Ru2Si3Ge (Pn-3m), with the lattice vectors of Co2Si3Ge
functional: r²SCAN
calculated bandgap energy: 0.00 eV